{"compound": "Cr2GaC", "space_group": "R-3m", "system": "(11-20) surface, 7.1 Å film", "method": "HSE12", "density of states within about 0.2 eV of the Fermi level [states/eV per atom]": 0.142, "spin polarisation near the Fermi level [%]": -6.02, "largest spin moment on one atom [μB]": 2.824}
{"compound": "Zr3Ni8Al", "space_group": "Cm", "system": "neutral Zr vacancy (next to 3 Al, 12 Ni and 1 Zr), 36-atom cell", "method": "r²SCAN", "density of states within about 0.4 eV of the Fermi level [states/eV per atom]": 0.749}
{"compound": "YSiO (112̄0) surface", "space_group": "R3̄m", "system": "5.6 Å thick layer", "method": "PBEsol", "work function [eV]": 3.5}
{"compound": "calcium palladium silicide (CaPd₃Si₂)", "space_group": "Imm2", "method": "PBEsol", "density of states within about 0.4 eV of the Fermi level [states/eV per atom]": 0.369}
{"compound": "C14 NbMn₂ (101̄0) surface", "system": "8.2 Å thick layer", "method": "HSE06", "remark": "doubtful: it includes the strain energy of another functional's geometry", "surface energy [J/m2]": 3.2}
{"compound": "Sn₂Ge₃C", "space_group": "Imm2", "method": "r²SCAN", "formation energy [eV/atom]": 0.4}
{"compound": "Ca₂Rh₃Ni intermetallic", "space_group": "R3̄m", "system": "Pt-on-Ni substitution (Pt_{Ni}), 1-in-4 replacement", "method": "AM05", "remark": "doubtful: it includes the strain energy of another functional's geometry", "substitution energy [eV]": -1.1}
{"compound": "Bi4P4Te3S", "space_group": "Pm", "method": "HSE06", "remark": "doubtful: it includes the strain energy of another functional's geometry", "formation energy [eV/atom]": 0.1}
{"compound": "Y₃AsS₂", "space_group": "P3̄m1", "method": "r²SCAN+rVV10", "formation energy [eV/atom]": -2.2}
{"compound": "Nb₅Au intermetallic", "space_group": "Cmmm", "system": "(100) face, 4.6 Å thick layer", "method": "LDA", "work function [eV]": 4.6}
{"compound": "IrPt₄Pd₃ intermetallic", "space_group": "I4/mmm", "system": "(100) face, 7.8 Å thick layer", "method": "LDA", "density of states within about 0.2 eV of the Fermi level [states/eV per atom]": 1.732}
{"compound": "rock-salt InAs", "system": "Ir-on-In substitution (Ir_{In}), 1-in-16 replacement", "method": "HSE06", "remark": "doubtful: it includes the strain energy of another functional's geometry", "substitution energy [eV]": -0.6}
{"compound": "niobium tungsten iridium oxide (NbWIrO₉)", "space_group": "P3", "system": "neutral interstitial H atom (Hᵢ), 36-atom supercell", "method": "HSE03", "density of states within about 0.4 eV of the Fermi level [states/eV per atom]": 0.270}
{"compound": "bismuth tantalum oxide (BiTaO₄)", "space_group": "P1̄", "system": "C-on-O substitution (C_{O}) (site 2 of 8), with 3.12% carbon", "method": "PBEsol", "remark": "doubtful: two programs disagree under PBEsol", "largest spin moment on one atom [μB]": 0.953}
{"compound": "NbMoO4", "space_group": "I-4m2", "method": "PET-OMAD-S (machine-learned potential)", "shear modulus (Hill average) [GPa]": 76.35, "Young's modulus (Hill average) [GPa]": 203.3, "elastic constant C11 [GPa]": 660.2, "elastic constant C12 [GPa]": 102.1, "elastic constant C13 [GPa]": 42.10, "elastic constant C33 [GPa]": 283.0}
{"compound": "ScRhPt₂ intermetallic", "space_group": "P4/mmm", "system": "neutral vacancy on the Pt sublattice (V_{Pt}), 32-atom supercell", "method": "SOGGA11", "density of states within about 0.4 eV of the Fermi level [states/eV per atom]": 0.849}
{"compound": "V5S8", "space_group": "C2/m", "method": "AM05", "net magnetic moment [μB/atom]": 0.4}
{"compound": "HfCuGeSi", "space_group": "P4/nmm", "method": "PBEsol", "formation energy [eV/atom]": -0.5}
{"compound": "rock-salt KBr (001) surface", "space_group": "Fm3̄m", "system": "13.1 Å thick layer", "expt.": "bulk KBr (rock-salt, Fm-3m): band gap 7.5 eV (approximate)", "method": "PBEsol+D3(BJ)", "calculated smallest direct gap [eV]": 4.850}
{"compound": "clinopyroxene CaZnGe₂O₆ (001) surface", "space_group": "C2/c", "system": "10.5 Å thick layer", "method": "PET-OMat-S (machine-learned potential)", "surface energy [J/m2]": 0.7}
{"compound": "PbSnSSe", "space_group": "P2/m", "system": "neutral Sn-on-S antisite, 32-atom cell, from the pure elements", "method": "r²SCAN", "remark": "doubtful", "formation energy [eV]": 2.1}
{"compound": "zinc iron selenide (Zn₂₅Fe₂Se₂₇)", "space_group": "I4̄m2", "system": "mid pair", "method": "r²SCAN", "shortest distance between the two Fe atoms [Å]": 5.643}
{"compound": "Au₂BrI", "system": "S-on-I substitution (S_{I}) in a sheet, 1-in-9 replacement", "method": "PBEsol", "remark": "doubtful", "net spin moment of the cell [μB]": 0.494, "largest spin moment on one atom [μB]": 0.194}
{"compound": "Ti₈In intermetallic", "space_group": "I4/mmm", "method": "MACE-MPA-0 (machine-learned potential)", "volume [Å³/atom]": 18}
{"compound": "CoNa₂Se₂", "space_group": "Ibam", "system": "neutral Co antisite on the Na site, relative to the pure elements, supercell of 30 atoms", "method": "r²SCAN", "remark": "not the ground state; doubtful: it includes the strain energy of another functional's geometry", "formation energy [eV]": 1.6}
{"compound": "titanium vanadium antimonide (TiV₅Sb₂)", "space_group": "P4̄m2", "system": "neutral antisite vanadium on the Ti sublattice, 32-atom supercell", "method": "r²SCAN", "mean outward shift of the defect site's first shell of neighbours [Å]": -0.017, "largest shift of a host atom [Å]": 0.051}
{"compound": "Ge₄SSeTe₂", "space_group": "R3m", "system": "I-on-Te substitution (I_{Te}) (site 1 of 2), 1-in-8 replacement", "method": "HSE06", "calculated widest gap near the Fermi level [eV]": 0.563, "calculated gap between filled and empty levels [eV]": 0.000}
{"compound": "La3NbO7", "space_group": "Cmcm", "expt.": "La3NbO7 (phase not stated): band gap 3.9 eV (powder)", "method": "HSE06", "calculated widest gap near the Fermi level [eV]": 4.347, "calculated gap between filled and empty levels [eV]": 4.347}
{"compound": "Si₄CGe₃", "space_group": "Pmm2", "method": "r²SCAN+SOC", "density of states within about 0.4 eV of the Fermi level [states/eV per atom]": 0.062}
{"compound": "TiTaWAl", "system": "(110) film, about 12 Å thick, with Ag for the outermost Al", "method": "WC", "work function [eV]": 4.3}
{"compound": "Pt₂NiAg intermetallic", "space_group": "P4/mmm", "method": "r²SCAN", "density of states within about 0.2 eV of the Fermi level [states/eV per atom]": 0.664, "mean Fermi velocity [10⁵ m/s]": 4.819, "spin polarisation near the Fermi level [%]": -47.54, "largest spin moment on one atom [μB]": 1.043}
{"compound": "Pt₃Ag₅ intermetallic", "space_group": "P4/mmm", "method": "HSE06", "density of states within about 0.4 eV of the Fermi level [states/eV per atom]": 0.525}